First-principles data

compound; symmetry; theory; remark; formation energy [eV per atom]
tetragonal Pb3Be3S2Se4; P4mm; PBEsol; doubtful: it includes the strain energy of another functional's geometry; -0.26
cubic NiGe; P2_13; SevenNet-0 (machine-learned potential); -; -0.20
DyGdPt; Pnma; PBE+U; -; -0.88
rhombohedral BiFeO3; R3m; PBEsol; -; -1.24
orthorhombic Si2GeO6; C222; PBEsol; -; -2.44
tetragonal Cu2MnSnO4; I-42m; PBE; -; -0.91
monoclinic Bi2CTe; Cm; AM05; doubtful: it includes the strain energy of another functional's geometry; 0.77
hexagonal Co2PdNi; P-6m2; PBE; -; 0.09
monoclinic W6C5; C2/m; PBE; -; 0.07
cubic PdAl2; Fm-3m; PBE; -; -0.60
V5B2Si; I4/mcm; LDA; doubtful: it includes the strain energy of another functional's geometry; -0.71
trigonal In3GaSe3S; P3m1; PBE+D3(BJ); -; -0.52